{"compound": "monoclinic P21/c ZrO₂ co-doped with La (6.25%) and W (3.12%) on the cation sublattice", "system": "fully relaxed, single Zr₂₉La₂WO₆₄ SQS", "method": "r²SCAN+rVV10", "mean Bader charge on La atoms [e]": 2.14, "mean Bader charge on Zr atoms [e]": 2.68, "mean Bader charge on W atoms [e]": 3.12, "mean Bader charge on O atoms [e]": -1.33}
{"compound": "polar orthorhombic (Pca21) Hf0.5Zr0.5O2 with La on 12.5% of the cation sites, Ge on 6.25% of the cation sites and compensating vacancies on 3.12% of the O sites", "system": "stress-free, one quasi-random Hf13Zr13La4Ge2O62 cell", "method": "r²SCAN+rVV10", "mean Bader charge on La atoms [e]": 2.16, "mean Bader charge on Hf atoms [e]": 2.72, "mean Bader charge on Zr atoms [e]": 2.67, "mean Bader charge on Ge atoms [e]": 2.48, "mean Bader charge on O atoms [e]": -1.35}
{"compound": "ZrO₂:La (6.25 cat%) in the monoclinic P21/c phase with compensating V_O on 1.56% of sites", "system": "in-plane lattice fixed to the polar phase's (111) plane at +2% biaxial strain, most stable orientation of this phase, one Zr₃₀La₂O₆₃ special quasirandom structure", "method": "r²SCAN+rVV10", "mean Bader charge on La atoms [e]": 2.13, "mean Bader charge on Zr atoms [e]": 2.67, "mean Bader charge on O atoms [e]": -1.34}
{"compound": "La-doped antipolar orthorhombic Pbca ZrO₂ with 6.25% La on the cation sites and 1.56% charge-compensating O vacancies on the O sites", "system": "fully relaxed, single Zr₃₀La₂O₆₃ SQS", "method": "r²SCAN+rVV10", "mean Bader charge on La atoms [e]": 2.14, "mean Bader charge on Zr atoms [e]": 2.68, "mean Bader charge on O atoms [e]": -1.35}
{"compound": "monoclinic (P21/c) HfO2 with La on 6.25% of the cation sites, Gd on 6.25% of the cation sites and compensating vacancies on 3.12% of the O sites", "system": "stress-free, one quasi-random Hf28La2Gd2O62 cell", "method": "r²SCAN+rVV10", "mean Bader charge on La atoms [e]": 2.14, "mean Bader charge on Hf atoms [e]": 2.71, "mean Bader charge on Gd atoms [e]": 2.20, "mean Bader charge on O atoms [e]": -1.36}
{"compound": "P42/nmc ZrO₂ containing 6.25 cation% La, 3.12 cation% Si and compensating vacancies on 1.56% of O sites", "system": "fully relaxed, single Zr₂₉La₂SiO₆₃ SQS", "method": "r²SCAN+rVV10", "mean Bader charge on La atoms [e]": 2.16, "mean Bader charge on Zr atoms [e]": 2.69, "mean Bader charge on Si atoms [e]": 3.31, "mean Bader charge on O atoms [e]": -1.36}
{"compound": "monoclinic P21/c HfO₂ co-doped with La (3.12%) and Nb (3.12%) on the cation sublattice", "system": "fully relaxed, single Hf₃₀LaNbO₆₄ SQS", "method": "r²SCAN+rVV10", "mean Bader charge on La atoms [e]": 2.14, "mean Bader charge on Hf atoms [e]": 2.72, "mean Bader charge on Nb atoms [e]": 2.88, "mean Bader charge on O atoms [e]": -1.35}
{"compound": "polar orthorhombic Hf₀.₅Zr₀.₅O₂ (space group 29) with cation-site La at 6.25% and compensating O vacancies on 1.56% of the O sublattice", "system": "(111) film, εxx = εyy = -2%, single SQS cell (Hf₁₅Zr₁₅La₂O₆₃)", "method": "r²SCAN+rVV10", "mean Bader charge on La atoms [e]": 2.13, "mean Bader charge on Hf atoms [e]": 2.72, "mean Bader charge on Zr atoms [e]": 2.68, "mean Bader charge on O atoms [e]": -1.35}
{"compound": "P42/nmc HfO₂ containing 12.5 cation% La, 6.25 cation% Ce and compensating vacancies on 3.12% of O sites", "system": "fully relaxed, single Hf₂₆La₄Ce₂O₆₂ SQS", "method": "r²SCAN+rVV10", "remark": "the tetragonal cell is distorted, and is tetragonal only on average", "mean Bader charge on La atoms [e]": 2.15, "mean Bader charge on Hf atoms [e]": 2.72, "mean Bader charge on Ce atoms [e]": 2.41, "mean Bader charge on O atoms [e]": -1.36}
{"compound": "polar orthorhombic (Pca21) Hf0.5Zr0.5O2 with La on 3.12% of the cation sites, Gd on 3.12% of the cation sites and compensating vacancies on 1.56% of the O sites", "system": "stress-free, one quasi-random Hf15Zr15LaGdO63 cell", "method": "r²SCAN+rVV10", "mean Bader charge on La atoms [e]": 2.12, "mean Bader charge on Hf atoms [e]": 2.73, "mean Bader charge on Zr atoms [e]": 2.68, "mean Bader charge on Gd atoms [e]": 2.21, "mean Bader charge on O atoms [e]": -1.36}
{"compound": "lanthanum-doped tetragonal HfO₂ (P42/nmc), 6.25% of cation sites, with O vacancies on 1.56% (compensating) plus 3.12% (uncompensated) of O sites", "system": "fully relaxed, single Hf₃₀La₂O₆₁ SQS", "method": "r²SCAN+rVV10", "remark": "the tetragonal cell is distorted, and is tetragonal only on average", "mean Bader charge on La atoms [e]": 2.15, "mean Bader charge on Hf atoms [e]": 2.65, "mean Bader charge on O atoms [e]": -1.37}
{"compound": "HfO₂:La (6.25 cat%) in the monoclinic P21/c phase with compensating V_O on 1.56% of sites", "system": "in-plane lattice fixed to the polar phase's (001) plane at -2% biaxial strain, most stable orientation of this phase, one Hf₃₀La₂O₆₃ special quasirandom structure", "method": "r²SCAN+rVV10", "mean Bader charge on La atoms [e]": 2.12, "mean Bader charge on Hf atoms [e]": 2.71, "mean Bader charge on O atoms [e]": -1.36}
{"compound": "polar orthorhombic ZrO₂ (space group 29) with cation-site La at 12.5% and compensating O vacancies on 3.12% of the O sublattice", "system": "(001) film, εxx = εyy = +2%, single SQS cell (Zr₂₈La₄O₆₂)", "method": "r²SCAN+rVV10", "remark": "the polar phase is strongly distorted", "mean Bader charge on La atoms [e]": 2.16, "mean Bader charge on Zr atoms [e]": 2.68, "mean Bader charge on O atoms [e]": -1.35}
{"compound": "polar orthorhombic HfO₂ (space group 29) with cation-site La at 12.5% and compensating O vacancies on 3.12% of the O sublattice", "system": "(001) film, εxx = εyy = 0%, single SQS cell (Hf₂₈La₄O₆₂)", "method": "r²SCAN+rVV10", "mean Bader charge on La atoms [e]": 2.15, "mean Bader charge on Hf atoms [e]": 2.72, "mean Bader charge on O atoms [e]": -1.37}
{"compound": "antipolar Pbca polymorph of HfO₂ co-substituted with lanthanum (6.25% of metal sites) and scandium (6.25% of metal sites) and compensated by oxygen vacancies (3.12% of oxygen sites)", "system": "fully relaxed, single Hf₂₈La₂Sc₂O₆₂ SQS", "method": "r²SCAN+rVV10", "mean Bader charge on La atoms [e]": 2.12, "mean Bader charge on Hf atoms [e]": 2.72, "mean Bader charge on Sc atoms [e]": 2.14, "mean Bader charge on O atoms [e]": -1.36}
{"compound": "La/Ta co-doped tetragonal ZrO₂ (P42/nmc) with 6.25% La and 6.25% Ta on the cation sites", "system": "in-plane lattice fixed to the polar phase's (001) plane at 0% biaxial strain, most stable orientation of this phase, one Zr₂₈La₂Ta₂O₆₄ special quasirandom structure", "method": "r²SCAN+rVV10", "mean Bader charge on La atoms [e]": 2.16, "mean Bader charge on Zr atoms [e]": 2.69, "mean Bader charge on Ta atoms [e]": 3.00, "mean Bader charge on O atoms [e]": -1.34}
{"compound": "non-polar orthorhombic (Pbcn) HfO2 with La on 12.5% of the cation sites and compensating vacancies on 3.12% of the O sites", "system": "stress-free, one quasi-random Hf28La4O62 cell", "method": "r²SCAN+rVV10", "mean Bader charge on La atoms [e]": 2.15, "mean Bader charge on Hf atoms [e]": 2.72, "mean Bader charge on O atoms [e]": -1.37}
{"compound": "orthorhombic Pca2_1 Hf₀.₅Zr₀.₅O₂ with La and Ti on 6.25% and 3.12% of the cation sites and compensating V_O on 1.56% of the O sites", "system": "fully relaxed, single Zr₁₅Hf₁₄La₂TiO₆₃ SQS", "method": "r²SCAN+rVV10", "mean Bader charge on La atoms [e]": 2.14, "mean Bader charge on Hf atoms [e]": 2.72, "mean Bader charge on Zr atoms [e]": 2.69, "mean Bader charge on Ti atoms [e]": 2.34, "mean Bader charge on O atoms [e]": -1.35}
{"compound": "tetragonal (P42/nmc) ZrO2 with La on 3.12% of the cation sites and Ta on 3.12% of the cation sites", "system": "stress-free, one quasi-random Zr30LaTaO64 cell", "method": "r²SCAN+rVV10", "mean Bader charge on La atoms [e]": 2.15, "mean Bader charge on Zr atoms [e]": 2.70, "mean Bader charge on Ta atoms [e]": 2.99, "mean Bader charge on O atoms [e]": -1.34}
{"compound": "La-doped, O-deficient Pca2_1 Hf₀.₅Zr₀.₅O₂ with La on 6.25% of cation sites and O vacancies on 1.56% (charge-compensating) plus 1.56% (uncompensated) of the O sites", "system": "fully relaxed, single Hf₁₅Zr₁₅La₂O₆₂ SQS", "method": "r²SCAN+rVV10", "mean Bader charge on La atoms [e]": 2.04, "mean Bader charge on Hf atoms [e]": 2.70, "mean Bader charge on Zr atoms [e]": 2.64, "mean Bader charge on O atoms [e]": -1.36}
{"compound": "monoclinic (P21/c) ZrO2 with La on 6.25% of the cation sites and V on 6.25% of the cation sites", "system": "stress-free, one quasi-random Zr28La2V2O64 cell", "method": "r²SCAN+rVV10", "mean Bader charge on La atoms [e]": 2.15, "mean Bader charge on Zr atoms [e]": 2.68, "mean Bader charge on V atoms [e]": 2.35, "mean Bader charge on O atoms [e]": -1.31}
{"compound": "antipolar orthorhombic (Pbca) Hf0.5Zr0.5O2 with La on 12.5% of the cation sites and Nb on 12.5% of the cation sites", "system": "stress-free, one quasi-random Hf12Zr12La4Nb4O64 cell", "method": "r²SCAN+rVV10", "mean Bader charge on La atoms [e]": 2.14, "mean Bader charge on Hf atoms [e]": 2.73, "mean Bader charge on Zr atoms [e]": 2.69, "mean Bader charge on Nb atoms [e]": 2.86, "mean Bader charge on O atoms [e]": -1.33}
{"compound": "tetragonal (P42/nmc) Hf₀.₅Zr₀.₅O₂:La with La at a cation-site fraction of 12.5% and compensating V_O at an O-site fraction of 3.12%", "system": "in-plane lattice fixed to the polar phase's (111) plane at -2% biaxial strain, most stable orientation of this phase, one Hf₁₄Zr₁₄La₄O₆₂ special quasirandom structure", "method": "r²SCAN+rVV10", "remark": "the tetragonal cell is distorted, and is tetragonal only on average", "mean Bader charge on La atoms [e]": 2.15, "mean Bader charge on Hf atoms [e]": 2.72, "mean Bader charge on Zr atoms [e]": 2.68, "mean Bader charge on O atoms [e]": -1.36}
{"compound": "m-ZrO₂ (space group P21/c) with substitutional La at 6.25% and Al at 6.25% of cation sites plus charge-compensating vacancies at 3.12% of O sites", "system": "fully relaxed, single Zr₂₈La₂Al₂O₆₂ SQS", "method": "r²SCAN+rVV10", "mean Bader charge on La atoms [e]": 2.14, "mean Bader charge on Zr atoms [e]": 2.67, "mean Bader charge on Al atoms [e]": 2.59, "mean Bader charge on O atoms [e]": -1.36}